First-principles data

Calculations on the product complex of the gas-phase ligand exchange Mo(CH2CHCH2)Cp(CO)2 + GeH4 → MoHCp(CO)2 + GeH3CH2CHCH2 (singlet) with PBE0-D3(BJ)//ωB97X-D3(BJ) (remark: not checked against measurements) yield an enthalpy relative to the separated reactants at 298 K of 10.6 kJ/mol.
With LAK with a full core hole on r2SCAN geometries, we obtain for an O atom (of a hydroxyl; neighbours Ga at 1.93 Å (which has 4 O), Zn at 2.05 Å (4 O), In at 2.24 Å (6 O); H at 0.980 Å; 0.98 Å from the defect) at interstitial H (charge +1; as a hydroxyl; nearest metals Ga at 2.4 Å, Zn at 2.6 Å, In at 2.7 Å, Ga at 2.8 Å and In at 2.9 Å) in amorphous InGaZnO_x (In/Ga/Zn molar ratio 2/2/1) (remark: such values missed their lab check; a learned potential made the glass) an O K-edge XANES onset shift (same atom, with defect minus without) of 2.61 eV and an O K-edge XANES centroid shift (same atom, with defect minus without) of 0.97 eV.
Calculations on the reaction Si-O + H2 → Si-H + H-O of one molecule with one Si-O bond in SiO$_{2}$ (amorphous, ordinary density, from bond switching) (at one 1.62 Å bond picked as typical, with the attacked Si bonded to 4 O, and the leaving O to 2 Si at an angle of 127° to the bond) with PBE0-D3(BJ) on r2SCAN+rVV10 geometries (remark: the same calculation in r2SCAN+rVV10 missed its lab check on reaction energies; the glass is a bond-switching model) yield an energy of reaction from the separated gas molecule and glass, negative when energetically favored of 1.60 eV.
Calculations on an O atom (bonded to 3 In and 1 Ga; 2.70 Å from the defect) at an O vacancy with one H 2.3 Å away (charge -1; as H on metal; the missing O was bonded to 4 In; the metals nearest to the vacant site are Ga at 1.6 Å, In at 2.2 Å, In at 2.3 Å, In at 2.6 Å and In at 3.7 Å) in amorphous indium-gallium oxide (3:1 In:Ga) with r2SCAN (remark: not checked against measurements; a learned potential made the glass; it may ionize in a larger cell; metals trap two of the electrons, and in HSE06 such forms are almost never as stable as charge +1; without the cell's charged background, about 0.2 eV higher per unit of positive charge; with the core hole its sign may differ) yield an initial-state contribution to the O 1s binding energy shift from the average over O atoms in the defect-free film of 0.12 eV and an initial-state O 1s core-level binding energy shift relative to the same atom in the defect-free structure of 0.00 eV.
Calculations on the band of the rock of CH2 bonded to two C (mixed with the rock of CH3 bonded to C; one mode per cell) at the reacting site after the step Si-H* + Ru(EtCp)(dmpd) → Si-Ru(EtCp)* + Hdmpd (dmpd = 2,4-dimethylpentadienyl) on Si(100)-(2×1), with one H on each dimer atom (1.2 nm² cell) with rev-vdW-DF2 (remark: the product may have lower forms) yield an ω$_{harm}$ of 763 1/cm.
Calculations on the complex formed by antisite Si on the C sublattice and a substitutional Mg impurity at the Si site (Si$_{\mathrm{C}}$–Mg$_{\mathrm{Si}}$) in 4H-silicon carbide [P6$_{3}$mc] (4H polytype, charge +3, spin 1/2, on the quasi-cubic site of C and the quasi-cubic site of Si, about Cs symmetry) with HSE06 yield a total spin population on the C atoms of 0.27 electrons, a total spin population on the Mg atoms of 0.14 electrons and a total spin population on the Si atoms of 0.59 electrons.
With HSE06 on r2SCAN geometries, we obtain for the metal atom (of those within 4 Å) whose 1s level changes most at an O vacancy (charge +2) in amorphous InGaZnO_x (In/Ga/Zn molar ratio 2/1/1) (remark: such values missed their lab check; a learned potential made the glass; most sites include a lasting rearrangement of the glass) a ⁷¹Ga nuclear quadrupole coupling constant C_Q (mean absolute value, 5 sites with Ga in that position) of 26.5 MHz, a smallest absolute ⁷¹Ga NQCC (C_Q) across 5 sites where that atom is Ga of 12.6 MHz, a largest absolute ⁷¹Ga NQCC (C_Q) across 5 sites where that atom is Ga of 40.7 MHz and a 1σ spread in the absolute ⁷¹Ga quadrupole coupling constant C_Q across 5 sites where the atom is Ga of 12.8 MHz.
With optB88-vdW//rev-vdW-DF2, we obtain for the reaction Ir(C2H4)2(acac)* → Ir(C2H4)2* + acac* on Ir(211) precovered with 4.4 Al per nm² (1.82 nm² cell, acac: acetylacetonate) (remark: the same calculation in rev-vdW-DF2 missed its lab check on clean surfaces' barriers; the barrier may be far too high, as the path may not begin at the reactant's lowest pose; no saddle was found on the path; the clean surface's value is doubtful) a coverage-induced shift of the proposed path's energy maximum (vs. clean surface, gas-phase reference) of 0.00 eV.
Calculations on an MFM capacitor at V = 0 (film: Pca21 Hf$_{0.5}$Zr$_{0.5}$O$_{2}$ (001), both electrodes: TaN (111) with Ta termination) (8 cation planes thick, ordered alloy, rock-salt TaN strained to fit the film, abrupt single-domain model, polarization counted from cubic fluorite, with 1/2 O added for each outermost cation at its top interface, polarized away from the top interface) with r2SCAN+rVV10 (remark: not checked against measurements; an electrode reconstructed; an electrode reconstructed in the reference capacitor) yield a change in the top electron barrier on going from the stoichiometric to the off-stoichiometric interface of -0.31 eV.
With HSE06, we obtain for a Si dangling bond (backed by two Si and one O) with B in place of the Si near the interface of SiO2 on Si(001) (1.3 Å into the Si from interface 1) (remark: one site in one model; not checked against measurements) a passivation reaction energy (negative if exothermic) exchanging atoms with α-rhombohedral B and Si (Fermi level at mid-gap of Si) of -0.38 eV.
With r2SCAN with HSE06 band edges + a polaron self-interaction correction, we obtain for a substitutional Be impurity at the Zr site (Be$_{\mathrm{Zr}}$) in ordered Hf$_{0.5}$Zr$_{0.5}$O$_{2}$ [P2$_{1}$] (an ordered alloy) (remark: a charge may not be stable) a zero-phonon line (ZPL) for electron capture at q = -1 of 4.52 eV, a d$_{FC}$ (electron capture, initial charge state -1) of 1.17 eV, an average phonon energy ⟨ħω⟩ for electron trapping at a defect of charge -1 of 58 meV, a lower-bound Huang-Rhys factor for capture of an electron by the defect with charge -1 of 20.2, a classical barrier for nonradiative electron capture in the -1 charge state of 2.41 eV and a luminescence band width at 300 K for capture of an electron by the defect with charge -1 of 0.68 eV.
With r2SCAN, we obtain for Rh diffusion via vacancies in hexagonal tantalum mononitride [P$\bar{6}$m2] (on N's site, paired with a vacancy of N) a net atomic charge of Rh from Bader analysis, lowest-energy state of -1.56 e, a μ(Rh) in the lowest-energy state of 0 μ_B, a relaxation volume Ω$_{rel}$ of the lowest-energy state of 15.5 Å^3, a minimum Rh-N distance in the ground state of 2.27 angstrom and a minimum Rh-Ta distance in the ground state of 2.27 angstrom.
Calculations on a substitutional Pd impurity at the Al site (Pd$_{\mathrm{Al}}$) in aluminum nitride (charge +1, spin 1, about C3v symmetry, nucleus: Al with 4 N at 1.87 to 1.91 Å, 3.02 Å from the atom with the most spin, mean of 3 alike) with HSE06 (remark: the isotropic part lacks core polarization) yield an a$_{iso}$(²⁷Al) of -5.03 MHz and a b(²⁷Al) = (A$_{∥}$ − A$_{iso}$)/2 of 0.32 MHz.
Calculations on the reaction H2(g) + Cl* → H* + HCl(g) (exchange with a surface group; the molecule's H atom bonds to the surface group's Cl atom, and the rest of the molecule stays on the surface) at a surface In atom on InN (11$\bar{2}$0) surface, otherwise clean (a neighbouring N bears H, 1.40 nm² cell) with HSE06-D3(BJ)//r2SCAN+rVV10 (remark: not checked against measurements; the saddle covers only part of the step) yield an activation energy with respect to the adsorbed reactant of 0.84 eV, an energy of the transition state above the separated reactants of 0.67 eV and an overall reaction barrier, maximum energy rise from any state to a subsequent state, including product desorption of 1.44 eV.
Calculations on the Ni(CO)* → Ni* + CO* step on aluminum-terminated NiAl(100) with RPBE//rev-vdW-DF2 (remark: this method puts whole depositions too far uphill) yield a reaction energy with each species adsorbed separately of 0.59 eV.
With PBE0-D3(BJ)//ωB97X-D3(BJ), we obtain for the pre-reaction complex of Pt(acac)2 with HN(CH$_{3}$)$_{2}$ in the gas-phase protolysis giving Pt(N(CH$_{3}$)$_{2}$)(acac) and Hacac (singlet; Hacac: acetylacetone (enol), acac: acetylacetonate) (remark: not checked against measurements) an enthalpy relative to the separated reactants at 298 K of -32.8 kJ/mol.
With r2SCAN, we obtain for crystalline GaAlAs$_{2}$ (P-4m2) with 6.8×10²⁰ cm⁻³ of Zn impurities at 6.25% Ga-site occupancy (ordered alloy, periodic array of neutral dopants, at the undoped r2SCAN lattice, no spin-orbit coupling) (remark: the same calculation in HSE06 missed its lab check) a Moss–Burstein shift from rigid-band doping of the pure host to the same hole concentration of 0.266 eV, a conductivity effective mass of the undoped host with the same number of holes in the rigid-band model of 0.484 m0 and an unscreened plasma energy of the undoped host in the rigid-band approximation at the same hole concentration of 1.40 eV.
With binary-encounter-Bethe (BEB) theory on Hartree-Fock orbitals with an ωB97M-V threshold, we obtain for gaseous BMe2(acac) (name: (acetylacetonato)dimethylborane) (remark: not checked against measurements) a ⟨σ$_{ion}$ v⟩ for Maxwellian electrons at kT_e = 2 eV of 4e-16 m³/s, a ⟨σ$_{ion}$ v⟩ for Maxwellian electrons at kT_e = 3 eV of 3.3e-15 m³/s, a ⟨σ$_{ion}$ v⟩ for Maxwellian electrons at kT_e = 5 eV of 2.3e-14 m³/s and a ⟨σ$_{ion}$ v⟩ for Maxwellian electrons at kT_e = 10 eV of 1.3e-13 m³/s.
With PBEsol, we obtain for a 3-atom Sn cluster on Mo(110), with half a layer of O in threefold hollows (2×1) (lowest form found, unreacted with the surface) (remark: the same calculation in r2SCAN+rVV10 missed its lab check; the program warned about an electronic state) a per-atom atomization energy of the supported cluster, to free atoms and the bare surface of 3.70 eV.
Calculations on the entrance-channel complex of the gas-phase Sc(NH$_{2}$)$_{2}$Br + NH$_{3}$ → Sc(NH$_{2}$)$_{3}$ + HBr protolysis (singlet) with ωB97X-D3(BJ) yield a relative entropy at 298 K and 1 bar (vs. separated reactants) of -125.7 J/(mol K) and a q$_{Hirshfeld}$ (first reactant fragment) of -0.27 e.
Calculations on a shorted capacitor of polar (Pca21) HfO2 (001) between Ti-ended TiN(111) electrodes (8 cation planes thick, rock-salt TiN strained to fit the film, abrupt single-domain model, polarization counted from cubic fluorite, with 1/2 O removed and 1/2 N added for each outermost cation at its top interface, polarized toward the top interface) with r2SCAN+rVV10 (remark: not checked against measurements) yield a through-thickness strain in the middle of the film relative to bulk strained to the same in-plane lattice of 0.2 % and a mean cation–anion relative polar displacement along the plane normal in the bulk of 0.29 angstrom.
With PBEsol on HSE06 geometries, we obtain for the complex formed by a substitutional Cd impurity at the Ga site and a substitutional Cd impurity at the Ga site (Cd$_{\mathrm{Ga}}$–Cd$_{\mathrm{Ga}}$) in gallium(III) nitride (charge -1, spin 1/2, about Cs symmetry, nucleus: Cd with 4 N at 2.15 to 2.19 Å, part of the defect, 2.19 Å from the atom with the most spin, the lower in isotropic coupling's size of 2 such) a Voronoi atomic spin population ρ of 0.037 electrons.
Calculations on the N interstitial (N$_{\mathrm{i}}$) in zinc(II) oxide (charge 0, spin 1/2, about Cs symmetry, nucleus: O with 1 N at 1.36 Å and 2 Zn at 1.97 Å, 1.36 Å from the atom with the most spin) with HSE06 yield a PAW-sphere p spin population of the atom of 0.145 electrons.
Calculations on the complex formed by the H interstitial and a substitutional Hf impurity at the Al site (H$_{\mathrm{i}}$–Hf$_{\mathrm{Al}}$) in θ-aluminum oxide (charge +1, spin 1/2, on the Al site with 6 O at a mean 1.93 Å, about Cs symmetry, nucleus: O with 2 Al at 1.77 to 1.82 Å and 1 Hf at 2.02 Å, 2.4 Å from the atom with the most spin, mean of 2 alike) with r2SCAN on HSE06 geometries (remark: this charge is never the stable one; in a test radical the isotropic part was over 25% off the all-electron value) yield an isotropic ¹⁷O HFCC of -47.8 MHz and a ¹⁷O anisotropic hfi parameter (A∥ − a)/2 of -10.2 MHz.